At the r²SCAN with semicore states level, an O atom (bonded to 2 In and 2 Ga at 1.91 to 2.41 Å) in amorphous phase of In-Ga-Zn-O with 3:2:1 cation stoichiometry (sample 8, generated by quenching, no defect introduced) (remark: such values missed their lab check; a learned potential made the glass) shows a C_Q (e²qQ/h) of ¹⁷O of 3.06 MHz.
According to r²SCAN+rVV10, antipolar orthorhombic (Pbca) ZrO2 co-doped with 3.12 cat.% Mg and 3.12 cat.% Mo (stress-free, Zr30MgMoO64 SQS supercell, one configuration) has a mean net Bader charge of Mg of 1.78 e, a mean net Bader charge of Zr of 2.69 e, a mean net Bader charge of Mo of 2.85 e and a mean net Bader charge of O of -1.33 e.
At the r2SCAN level, α-Ga2O3:Ti (R-3c) with 1.56% of Ga replaced by Ti (6.5 × 10^20 cm^-3) (neutral-dopant supercell, cell held at the pristine r2SCAN lattice, point symmetry 1 at the site, spin-orbit coupling omitted) (remark: not checked against measurements; another form is close in energy, and other methods may prefer it; dopant states pin the Fermi level, so the carrier count is an estimate) shows an EF − EC of 0.248 eV.
At the r2SCAN level, a Ga atom (bonded to 4 O; 3.96 Å from the defect) at an O vacancy (charge +2; the missing O was bonded to 2 Ga and 1 Zn; nearest metals Ga at 1.9 Å, Zn at 2.3 Å, Ga at 2.6 Å, Zn at 3.2 Å and Zn at 3.2 Å) in amorphous In-Ga-Zn oxide (In:Ga:Zn = 1:2:1) (remark: not checked against measurements; a learned potential made the glass; without the cell's charged background, about 0.2 eV higher per unit of positive charge; with the core hole its sign may differ) shows an initial-state chemical shift of the Ga 1s binding energy from its mean in the defect-free film of 0.43 eV and an initial-state Ga 1s core-level binding energy shift relative to the same atom in the defect-free structure of 0.27 eV.
At the rev-vdW-DF2 level, Ni(dmap)2 adsorbed on Ni/Si-terminated NiSi(111) precovered with 2.6 H per nm² (1.54 nm² cell, dmap: 1-dimethylamino-2-propoxide) (remark: this method missed its lab check on clean surfaces; an adsorbed state may be short-lived) shows a ΔΔE_ads vs. clean surface (positive = weaker binding) of 0.73 eV.
At the HSE06 on r²SCAN geometries level, an In atom (neighbours O at 2.07, 2.10, 2.12, 2.14 and 2.19 Å; nearest metal In at 3.14 Å; 2.56 Å from the defect) at interstitial H (charge +1; as a hydroxyl; nearest metals Zn at 2.5 Å, In at 2.6 Å, In at 2.6 Å, In at 3.0 Å and Zn at 3.2 Å) in indium zinc oxide (amorphous, 5 In per 1 Zn) (remark: such values missed their lab check, which had only other elements; a learned potential made the glass) shows a ¹¹⁵In C_Q of -231 MHz and a quadrupolar asymmetry parameter ηQ of 0.31.
According to HSE06, polar orthorhombic (Pca21) HfO2 with Mg on 6.25% of the cation sites and Nb on 12.5% of the cation sites (stress-free, one quasi-random Hf26Nb4Mg2O64 cell) (remark: not checked against measurements) has a BH of 188 GPa and a polycrystalline shear modulus in the Hill approximation of 106 GPa.
At the HSE06 level, a complex of C on the O site and As on the Si site in α-quartz SiO2 (total magnetic moment 2 μB for q = +3 and 1 μB for q = +2, metastable configuration at q = +2) (remark: it has rearranged away from the named sites; one charge is never the lowest (negative U); the same atoms are lower as another defect; the spin is unsure; the pair isn't bound at some charges; an unsure charge correction; such barriers missed their lab check, and real ones can be far lower) shows a classical h⁺ capture barrier (CCD curve crossing, q_initial = +2) of 0.05 eV and a Marcus-theory energy barrier to hole capture, initial charge +2 of 0.06 eV.
According to HSE06, Ir on the Ga site in GaAs (net spin moment: 2 μB for charge 0, 3 μB for charge -1) (remark: the spin is unsure) has a total mass-weighted distortion ΔQ (0/-1) of 2.44 amu^½ Å and a maximum ionic displacement between the 0 and -1 charge states of 0.10 Å.
According to HISS, Tc on the Sn site in rutile SnO2 [No. 136] (net spin moment: 1 μB for charge +2, 2 μB for charge +1) (remark: such values missed their lab check) has a vertical PL energy, conduction band electron captured by the defect at q = +2 of 2.16 eV, a Franck-Condon photoionization energy for electron release from charge +1 of 3.95 eV, a vertical emission energy for radiative capture of a hole by the defect in charge state +1 of 0.11 eV and a vertical photoionization energy for hole emission from charge state +2 of 1.89 eV.
At the HSE06 level, an N atom (bonded to 2 Si at 1.67 to 1.74 Å and 1 Ga at 1.97 Å; 2.7 Å from the defect's centre; 1.2 Å into the amorphous Si3N4 from the interface at the Ga face (0001) of GaN) at an N vacancy (charge +1; 3.4 Å into the amorphous Si3N4 from the interface at the Ga face (0001) of GaN) in a stack of Si3N4 on the polar planes of GaN (remark: one small model of the interface) shows a N IAO charge (ground state) of -1.05 e.
According to BEEF-vdW on rev-vdW-DF2 geometries, an ordered monolayer of the thiol C18H38S (R-SH → RS* + ½ H2, R = octadecyl) on bare Ti(0001) surface (5.39 molecules per square nanometre, with 2 in the computational cell) (remark: not checked against measurements; r2SCAN+rVV10's magnetism here may be an artefact) has a substrate work function before coating of 4.53 eV.
At the r2SCAN level, Ti on Hf's site in HfSiO4 [I41/amd] (net spin 0 μB at charge 0 and 1 μB at charge -1) (remark: such barriers missed their lab check, and real ones can be far lower) shows a ΔEb for electron capture, q = 0 (classical, from potential energy curves along the configuration coordinate) of 0.86 eV, a Marcus-theory energy barrier to electron capture, initial charge 0 of 0.86 eV, a classical h⁺ capture barrier (CCD curve crossing, q_initial = -1) of 2.10 eV and a Marcus-theory energy barrier to hole capture, initial charge -1 of 1.85 eV.
At the r²SCAN with semicore states level, an O atom (bonded to 4 In at 2.12 to 2.26 Å) in indium gallium oxide (amorphous, 3 In per 1 Ga) (sample 8, generated by quenching, no defect introduced) (remark: such values missed their lab check; a learned potential made the glass) shows a C_Q (e²qQ/h) of ¹⁷O of 2.25 MHz.
According to PBEsol, the band of the bend of OH bonded to two Al (the 4th highest in wavenumber of 4 such; one mode per cell) at the reacting site after the step O-H* + HfCl4 → O-HfCl3* + HCl on Al2O3 (amorphous, surface OH: 7.2 nm⁻²) (computational cell 1.1 nm² in area) (remark: such values missed their lab check in r2SCAN+rVV10; one small patch, and a learned potential made the glass; other bonds also changed, which the equation doesn't show; the product may have lower forms) has a harm. freq. of 767 1/cm.
At the optB86b-vdW on r²SCAN geometries level, vacancy-assisted Ca migration in RuSi [No. 221] (Ru sublattice, paired with V_Ru, rich limits at the elemental references or the onset of spontaneous vacancy formation, other compounds not considered) (remark: the same calculation in r2SCAN missed its lab check; may not be converged with the cell's size; an upper bound; diffusion in real samples may be far faster) shows an activation energy for diffusion including vacancy formation in the ruthenium-rich limit of 4.26 eV and an activation energy for diffusion including vacancy formation in the silicon-rich limit of 3.66 eV.
At the r²SCAN with HSE06 band edges level, I on the P site in InAlP2 [No. 115] (μi = μi(pure element) for every species) (remark: not checked against measurements) shows a formation energy (EF = Eg/2) of 1.85 eV and a lowest-formation-energy charge state at midgap of 2 e.
According to r²SCAN on HSE06 geometries, Os on In's site in bixbyite In2O3 [Ia-3] (charge +1, spin 1, on the In site with 6 O at a mean 2.18 Å, about Ci symmetry, nucleus: In with 6 O at 2.13 to 2.24 Å, 3.36 Å from the atom with the most spin, mean of 2 alike) (remark: rough, as it's sensitive to the k-mesh; the isotropic part lacks core polarization) has an A_iso(¹¹⁵In) of -11.8 MHz and an anisotropic ¹¹⁵In hyperfine interaction constant b (A∥ = a + 2b) of 0.86 MHz.
At the BEEF-vdW on rev-vdW-DF2 geometries level, an ordered monolayer of the carboxylic acid C13H26O2 (R-COOH → RCOO* + ½ H2, R = dodecyl) on bare Pt(111) surface (4.28 molecules per square nanometre, with 2 in the computational cell) (remark: not checked against measurements) shows a grafting energy per molecule from the vapour onto the ungrafted surface (favourable when negative) of -0.69 eV and a substrate work function before coating of 5.92 eV.
At the harmonic transition-state theory on optB88-vdW//rev-vdW-DF2 level, the reaction Si3H8* → SiH3SiHSiH3* + H* on Si-terminated IrSi(011) (axes b < a < c) precovered with 4.4 PF3 per nm² (slab area 1.57 × 10⁻¹⁴ cm² per cell) (remark: the same calculation in rev-vdW-DF2 missed its lab check on clean surfaces' barriers) shows a log10 kf(200 °C) in s⁻¹ of -3.9, a log10 kf(300 °C) in s⁻¹ of -1.5, a log10 kf(400 °C) in s⁻¹ of 0.2 and a log10 of the reactive uptake coefficient at 300 °C, excluding site blocking by the layer of -13.5.
According to r²SCAN ΔSCF on r²SCAN+rVV10 geometries, an O atom (bonded to N, and to Zr of the surface) of intact adsorbed N2O on pristine (-111) facet of m-ZrO2 (at a coverage of 0.75/nm²) (remark: not checked against measurements) has a ΔBE_initial(O 1s) vs. O bonded to N in N2O(g) of 0.86 eV.
According to harmonic transition-state theory on rev-vdW-DF2, the decomposition step of surface-bound cyclic CH2CH2CH2CH2CHCH to cyclic CH2CH2CH2CHCHCH plus adsorbed H on Si/Ti-terminated Ti5Si3(0001) (remark: this method missed its lab check on barriers; the program warned about an electronic state) has a log10 kf(200 °C) in s⁻¹ of 8.4, a log10 kf(300 °C) in s⁻¹ of 9.3, a log10 kf(400 °C) in s⁻¹ of 9.9, a log10(k_rev/s⁻¹) at 300 °C, per site at unit coverages of -0.1 and a common logarithm of the reaction probability per molecule striking the surface from the gas at 300 °C of 0.0.
At the PBEsol level, Ta substituting for Si at the (211) twin boundary in C11b MoSi2 (one solute atom per 0.85 nm²) (remark: not checked against measurements) shows a solute binding energy at the most stable site relative to a substitutional site in bulk MoSi2, negative if bound of -2.66 eV.
At the harmonic transition-state theory on r²SCAN+rVV10//rev-vdW-DF2 level, the reaction Sc(Me-amd)Cp2* → Sc(cyclo[CCHCHCHCH])(Me-amd)(Cp)* + H* on Al/Sc-terminated Al3Sc(111) precovered with 15.3 Al per nm² (2.03 nm² cell, Me-amd: N,N'-dimethylacetamidinate) (remark: the same calculation in rev-vdW-DF2 missed its lab check on clean surfaces' barriers; the surface itself rearranges; the layer rearranges into a higher form than its reference, and a lower one may exist; the barrier may be too low, as DFT didn't follow the whole path; only an estimate, as no saddle converged; may be too fast, as any rise to the separated fragments isn't counted) shows a log10 kf(200 °C) in s⁻¹ of 5.3, a log10 kf(300 °C) in s⁻¹ of 6.3, a log10 kf(400 °C) in s⁻¹ of 7.1 and a common logarithm of the reaction probability per molecule striking the surface from the gas at 300 °C of -5.4.